Simulation summary

When C15 CaPd2 [Fd-3m] is calculated with DFT-r2SCAN, the modulus of rigidity is 40 GPa and the Young's modulus (Y) is 106 GPa.